{"formula": "reaction RuI4(g) → RuI3(g) + I(g)", "xc": "PBE0-D3(BJ)//ωB97X-D3(BJ)", "remark": "not checked against measurements; includes a large, rough spin-orbit shift", "BDE(0 K) [eV]": 1.74}
{"formula": "(0001)-oriented wurtzite AlN between short-circuited (110)-oriented CoAl electrodes", "case": "8 cation planes thick, CsCl-type CoAl strained to fit the film, abrupt single-domain model, at the interface that the polarization points away from", "xc": "r2SCAN+rVV10", "remark": "not checked against measurements", "interface distance d from the film's terminal cations to the electrode's first atomic layer [Å]": 2.51, "vertical buckling in the electrode's terminating layer at the interface [Å]": 0.13, "areal Bader charge density of the nearer half of the electrode [e/nm²]": 5.24, "mean QTAIM charge of the outermost N atoms in the film [e]": -2.24, "largest outward offset of the film's N from its terminal cation layer [Å]": 0.64}